Crystal; Case; Functional; Remark; Result
low-density a-InGaZnO4 model with ρ = 5.24 g·cm⁻³; "In atom (bonded to 5 O; 3.57 Å from the defect) at an O vacancy holding one H (charge +1; as H on metal; the missing O was bonded to 2 In and 2 Zn; nearest metals In at 2.2 Å, Zn at 2.3 Å, Zn at 3.2 Å, In at 3.3 Å and Ga at 3.5 Å)"; r2SCAN meta-GGA; "such values missed their lab check, which had only other elements; a learned potential made the glass; includes a lasting rearrangement of the glass; the sign means little, as η is near 1"; "quadrupole coupling C_Q of ¹¹⁵In 237 MHz; field-gradient asymmetry η 0.93"
amorphous In-Ga-Zn-O (In:Ga:Zn = 2:1:2); In atom (bonded to 4 O at 2.00 to 2.11 Å) (the higher in coupling of 2 such), sample 1, generated by quenching, no defect introduced; r²SCAN with semicore states; "such values missed their lab check, which had only other elements; a learned potential made the glass"; quadrupole coupling C_Q of ¹¹⁵In -204 MHz
amorphous In-Ga-Zn-O (In:Ga:Zn = 1:4:1); In atom (bonded to 5 O at 2.03 to 2.26 Å), sample 1, generated by quenching, no defect introduced; r2SCAN meta-GGA; "such values missed their lab check, which had only other elements; a learned potential made the glass; the sign means little, as η is near 1"; "quadrupole coupling C_Q of ¹¹⁵In -241 MHz; field-gradient asymmetry η 0.91"
In-Ga-O in the amorphous phase (In:Ga at. ratio 2:1); "In atom (bonded to 5 O and 1 H; to 6 O without the defect; 2.33 Å from the defect) at an O vacancy holding two H (charge +2; as one H on metal and a hydroxyl; the missing O was bonded to 4 In; nearest metals In at 2.1 Å, In at 2.2 Å, In at 2.3 Å, In at 2.6 Å and In at 3.6 Å)"; LAK on r²SCAN geometries; "such values missed their lab check, which had only other elements; a learned potential made the glass"; quadrupole coupling C_Q of ¹¹⁵In 225 MHz
amorphous In-Ga-Zn-O (In:Ga:Zn = 4:1:1); "In atom (bonded to 5 O; to 6 O without the defect; 2.53 Å from the defect) at an O vacancy (charge +2; the missing O was bonded to 2 In, 1 Ga and 1 Zn; nearest metals Ga at 2.3 Å, In at 2.3 Å, In at 2.5 Å, Zn at 2.7 Å and In at 3.6 Å)"; HSE06 on r²SCAN geometries; "such values missed their lab check, which had only other elements; a learned potential made the glass; includes a lasting rearrangement of the glass"; quadrupole coupling C_Q of ¹¹⁵In 178 MHz
amorphous In-Ga-Zn-O (In:Ga:Zn = 10:1:1); "In atom (bonded to 6 O; 3.79 Å from the defect) at interstitial H (charge -1; as a hydroxyl; nearest metals In at 2.6 Å, In at 2.7 Å, In at 2.7 Å, In at 2.8 Å and In at 2.9 Å)"; r2SCAN meta-GGA; "such values missed their lab check, which had only other elements; a learned potential made the glass; it may ionize in a larger cell; metals trap two of the electrons, and in HSE06 such forms are almost never as stable as charge +1"; "quadrupole coupling C_Q of ¹¹⁵In 164 MHz; field-gradient asymmetry η 0.86"
amorphous In-Ga-Zn-O (In:Ga:Zn = 3:1:1); "In atom (bonded to 6 O; 3.69 Å from the defect) at an O vacancy holding two H (charge 0; as two H on metals; the missing O was bonded to 2 In and 2 Zn; nearest metals Zn at 1.9 Å, In at 2.2 Å, Zn at 2.5 Å, In at 2.5 Å and Zn at 3.0 Å)"; r2SCAN meta-GGA; "such values missed their lab check, which had only other elements; a learned potential made the glass"; "quadrupole coupling C_Q of ¹¹⁵In -131 MHz; field-gradient asymmetry η 0.32"
In-Zn-O in the amorphous phase (In:Zn at. ratio 1:1); In atom (bonded to 6 O at 2.18 to 2.28 Å), sample 2, generated by quenching, no defect introduced; LAK on r²SCAN geometries; "such values missed their lab check, which had only other elements; a learned potential made the glass"; quadrupole coupling C_Q of ¹¹⁵In 169 MHz
In-Zn-O in the amorphous phase (In:Zn at. ratio 1:3); In atom (bonded to 6 O at 2.11 to 2.40 Å), sample 2, generated by quenching, no defect introduced; HSE06 on r²SCAN geometries; "such values missed their lab check, which had only other elements; a learned potential made the glass"; quadrupole coupling C_Q of ¹¹⁵In -210 MHz
amorphous In-Ga-Zn oxide (In:Ga:Zn = 3:1:2); In atom (bonded to 5 O at 2.06 to 2.22 Å), defect-free, quenched sample 3; LAK on r²SCAN geometries; "such values missed their lab check, which had only other elements; a learned potential made the glass"; quadrupole coupling C_Q of ¹¹⁵In 198 MHz
amorphous In-Ga oxide (In:Ga = 1:2); "In atom (neighbours O at 2.06, 2.06, 2.08 and 2.10 Å; nearest metal Ga at 3.09 Å; 3.54 Å from the defect) at an O vacancy (charge +2; the missing O was bonded to 4 In; nearest metals In at 2.0 Å, In at 2.2 Å, In at 2.5 Å, Ga at 3.2 Å and In at 3.5 Å)"; LAK on r²SCAN geometries; "such values missed their lab check, which had only other elements; a learned potential made the glass; includes a lasting rearrangement of the glass; the sign means little, as η is near 1"; "quadrupole coupling C_Q of ¹¹⁵In 187 MHz; field-gradient asymmetry η 0.95"
amorphous In-Ga-Zn oxide (In:Ga:Zn = 5:1:6); "In atom (neighbours O at 2.13, 2.18, 2.19, 2.21 and 2.34 Å; H at 2.01 Å; nearest metal Zn at 3.12 Å; 2.01 Å from the defect) at an O vacancy holding two H (charge 0; as two H on metals; the missing O was bonded to 3 In; nearest metals In at 2.0 Å, In at 2.4 Å, In at 2.5 Å, In at 2.6 Å and In at 3.1 Å)"; LAK on r²SCAN geometries; "such values missed their lab check, which had only other elements; a learned potential made the glass; includes a lasting rearrangement of the glass"; "quadrupole coupling C_Q of ¹¹⁵In -143 MHz; field-gradient asymmetry η 0.59"
In-Ga-O in the amorphous phase (In:Ga at. ratio 1:1); "In atom (neighbours O at 2.01, 2.11, 2.14, 2.16, 2.29 and 2.45 Å; nearest metal Ga at 3.10 Å; 2.45 Å from the defect) at an O vacancy (charge +2; the missing O was bonded to 1 In and 2 Ga; nearest metals Ga at 1.9 Å, In at 2.5 Å, Ga at 2.7 Å, In at 3.4 Å and Ga at 3.5 Å)"; LAK on r²SCAN geometries; "such values missed their lab check, which had only other elements; a learned potential made the glass; includes a lasting rearrangement of the glass; the sign means little, as η is near 1"; "quadrupole coupling C_Q of ¹¹⁵In 287 MHz; field-gradient asymmetry η 0.98"
In-Zn-O in the amorphous phase (In:Zn at. ratio 5:1); In atom (bonded to 6 O at 2.09 to 2.37 Å), sample 2, generated by quenching, no defect introduced; r2SCAN meta-GGA; "such values missed their lab check, which had only other elements; a learned potential made the glass"; "quadrupole coupling C_Q of ¹¹⁵In -227 MHz; field-gradient asymmetry η 0.03"
In-Ga-O in the amorphous phase (In:Ga at. ratio 3:1); "In atom (bonded to 6 O; 3.46 Å from the defect) at interstitial H (charge -1; as a hydroxyl; nearest metals Ga at 2.4 Å, Ga at 2.5 Å, In at 2.7 Å, Ga at 2.8 Å and In at 3.0 Å)"; r2SCAN meta-GGA; "such values missed their lab check, which had only other elements; a learned potential made the glass; it may ionize in a larger cell; metals trap two of the electrons, and in HSE06 such forms are almost never as stable as charge +1; includes a lasting rearrangement of the glass"; "quadrupole coupling C_Q of ¹¹⁵In 118 MHz; field-gradient asymmetry η 0.54"
In-Zn-O in the amorphous phase (In:Zn at. ratio 2:1); "In atom (bonded to 4 O; 3.08 Å from the defect) at an O vacancy holding two H (charge 0; as two H on metals; the missing O was bonded to 4 In; nearest metals In at 2.1 Å, In at 2.2 Å, In at 2.7 Å, In at 3.0 Å and In at 3.5 Å)"; HSE06 on r²SCAN geometries; "such values missed their lab check, which had only other elements; a learned potential made the glass; the structure isn't a minimum in HSE06"; quadrupole coupling C_Q of ¹¹⁵In -245 MHz
amorphous In-Ga-Zn-O (In:Ga:Zn = 5:1:3); "In atom (bonded to 5 O; to 6 O without the defect; 2.52 Å from the defect) at an O vacancy (charge 0; the missing O was bonded to 3 In; nearest metals In at 2.0 Å, Zn at 2.2 Å, In at 2.4 Å, In at 2.5 Å and In at 2.9 Å)"; LAK on r²SCAN geometries; "such values missed their lab check, which had only other elements; a learned potential made the glass; the structure isn't a minimum in HSE06; it may ionize in a larger cell"; quadrupole coupling C_Q of ¹¹⁵In 158 MHz
amorphous In2O3; In atom (bonded to 6 O at 2.03 to 2.35 Å), defect-free, quenched sample 4; HSE06 on r²SCAN geometries; "such values missed their lab check, which had only other elements; a learned potential made the glass"; quadrupole coupling C_Q of ¹¹⁵In -268 MHz
amorphous In-Ga-Zn-O (In:Ga:Zn = 1:2:1); "In atom (bonded to 6 O; to 5 O without the defect; 2.74 Å from the defect) at an O vacancy holding two H (charge +2; as one H on metal and a hydroxyl; the missing O was bonded to 2 In, 1 Ga and 1 Zn; nearest metals Zn at 2.0 Å, Ga at 2.1 Å, In at 2.5 Å, In at 2.9 Å and Ga at 3.2 Å)"; r2SCAN meta-GGA; "such values missed their lab check, which had only other elements; a learned potential made the glass"; "quadrupole coupling C_Q of ¹¹⁵In -235 MHz; field-gradient asymmetry η 0.79"
amorphous In-Ga-Zn-O (In:Ga:Zn = 2:1:1); "In atom (bonded to 5 O; 3.14 Å from the defect) at interstitial H (charge -1; as a hydroxyl; nearest metals Ga at 2.4 Å, Zn at 2.6 Å, Ga at 2.6 Å, Ga at 2.6 Å and In at 2.9 Å)"; LAK on r²SCAN geometries; "such values missed their lab check, which had only other elements; a learned potential made the glass; the structure isn't a minimum in HSE06; metals trap two of the electrons, and in HSE06 such forms are almost never as stable as charge +1; includes a lasting rearrangement of the glass"; quadrupole coupling C_Q of ¹¹⁵In -152 MHz
amorphous In-Ga-Zn-O (In:Ga:Zn = 2:2:1); In atom (bonded to 5 O at 2.07 to 2.29 Å), sample 2, generated by quenching, no defect introduced; HSE06 on r²SCAN geometries; "such values missed their lab check, which had only other elements; a learned potential made the glass"; quadrupole coupling C_Q of ¹¹⁵In -229 MHz
amorphous In-Ga-Zn-O (In:Ga:Zn = 2:3:1); "In atom (bonded to 5 O; 3.84 Å from the defect) at an O vacancy holding one H (charge +1; as H on metal; the missing O was bonded to 1 In and 2 Ga; nearest metals Ga at 1.8 Å, In at 2.2 Å, Ga at 2.9 Å, Ga at 3.4 Å and Ga at 3.6 Å)"; HSE06 on r²SCAN geometries; "such values missed their lab check, which had only other elements; a learned potential made the glass; includes a lasting rearrangement of the glass"; quadrupole coupling C_Q of ¹¹⁵In -124 MHz
amorphous In-Ga-Zn-O (In:Ga:Zn = 1:3:6); "In atom (bonded to 5 O; 2.46 Å from the defect) at an O vacancy (charge +2; the missing O was bonded to 1 In, 1 Ga and 1 Zn; nearest metals Ga at 2.3 Å, Zn at 2.4 Å, In at 2.5 Å, Ga at 2.7 Å and Zn at 3.2 Å)"; HSE06 on r²SCAN geometries; "such values missed their lab check, which had only other elements; a learned potential made the glass"; quadrupole coupling C_Q of ¹¹⁵In -219 MHz